{"compound": "WSi2C3", "space_group": "Imm2", "system": "(100) surface, 4.6 Å film", "method": "r2SCAN meta-GGA", "work function φ [eV]": 4.67}
{"compound": "(10-10) Al3CuIr2Hf3 surface", "space_group": "P-62m, No. 189", "system": "6.2 Å film", "method": "v2-sregTM", "work function φ [eV]": 4.25}
{"compound": "NiAgCu2Al6", "space_group": "Cm", "system": "(010) surface, 8.2 Å film", "method": "optPBE-vdW", "work function φ [eV]": 4.72}
{"compound": "(110) CuRu4Ti5 surface", "space_group": "P4/m, No. 83", "system": "14.4 Å film", "method": "r2SCAN+SOC", "work function φ [eV]": 3.80}
{"compound": "OsO2Cl2", "system": "neutral Cl antisite on the Os site in a sheet, 20-atom cell", "method": "HSE06 hybrid DFT", "work function φ [eV]": 7.68}
{"compound": "(100) NiMoSi surface", "space_group": "Pnma, No. 62", "system": "8.9 Å film", "method": "r2SCAN+SOC", "work function φ [eV]": 4.83}
{"compound": "W5RuPt4", "space_group": "P4/mmm", "system": "(101) surface, 10.8 Å film", "method": "DFT-LDA", "work function φ [eV]": 4.96}
{"compound": "(100) PdVNb6 surface", "space_group": "I4/mmm, No. 139", "system": "4.6 Å film", "method": "optB88-vdW", "work function φ [eV]": 4.49}
{"compound": "(001) VZrGe surface", "space_group": "I4/mmm, No. 139", "system": "7.2 Å film", "method": "r2SCAN+rVV10", "work function φ [eV]": 3.08}
{"compound": "CuCaP2", "system": "(100) thin film, about 10 Å thick (on the ordered crystal's own axes), with La for the outermost Ca", "method": "HSE06 hybrid DFT", "work function φ [eV]": 4.08}
{"compound": "(111) In2Ti6O surface", "space_group": "Fm-3m, No. 225", "system": "19.1 Å film", "method": "DFT (PBEsol)", "work function φ [eV]": 4.45}
{"compound": "(010) ZnCa3Sr surface", "space_group": "Cm, No. 8", "system": "8.2 Å film", "method": "r2SCAN meta-GGA", "work function φ [eV]": 2.73}
{"compound": "LaCu2", "system": "(110) film, about 13 Å thick, with Au for the outermost Cu", "method": "r2SCAN meta-GGA", "work function φ [eV]": 3.37}
{"compound": "In2PdSc", "system": "(001) thin film, about 11 Å thick (on the ordered crystal's own axes), with Mg for the outermost In", "method": "r2SCAN meta-GGA", "work function φ [eV]": 3.39}
{"compound": "Ag2Cu7", "space_group": "Immm", "system": "(110) surface, 8.4 Å film", "method": "DFT (PBEsol)", "work function φ [eV]": 4.77}
{"compound": "(110) Ni4CoFe5 surface", "space_group": "P4/m, No. 83", "system": "7.9 Å film", "method": "DFT (PBEsol)", "work function φ [eV]": 4.32}